the second transition state in the aqueous cleavage of the Si-O bond of Si(OSiH3)(OH)2-OSiH3 (a cluster model of SiO2) by acid hydrolysis with H3O⁺, 3 further explicit waters, etchant at 1 mol/L, associative path; at this point: H transfer by ωB97M-V/SMD//B3LYP-D4 => Wiberg bond index of the Si–O bond to the leaving group 0.47, intrinsic atomic orbital (IAO) charge on the Si center 1.89 e, charge of the departing O atom in the intrinsic atomic orbital basis -0.90 e
hydroxylated (1̄11) surface of monoclinic ZrO₂ with 4.5 bridging OH groups per nm², Hf atom (in C11H24HfN3; bonded to 3 N and 5 C, and to O of the surface) of reacted HfCp(NMe2)3 (turned into C11H24HfN3 (with H from the slab, on O)), coverage 0.75 per nm² by r2SCAN+rVV10 (remark: other products may be lower) => shortest Hf-N bond distance 2.04 angstrom, d_max(Hf–N) 2.42 angstrom, shortest Hf-C bond distance 2.48 angstrom, d_max(Hf–C) 2.55 angstrom, adsorbate–substrate bond distance d(Hf–O) 2.10 angstrom, perpendicular height above the outermost heavy atom of the adsorbate-free substrate 2.8 angstrom